Ba2CuAgN (No. 123) by hybrid DFT (HSE06) → D(E) averaged from about 0.2 eV below to about 0.2 eV above EF 0.385 states/eV per atom, G_VRH 24.37 GPa, aggregate Young's modulus Y (VRH) 62.45 GPa, elastic modulus C11 87.87 GPa, elastic modulus C12 23.98 GPa, elastic modulus C13 20.87 GPa
YTiF6 (Fm-3m) by PBEsol+DMFT → largest paramagnetic-state d-shell local moment at long times 0.976 Bohr magnetons, highest instantaneous on-site magnetic moment of the d electrons 1.206 Bohr magnetons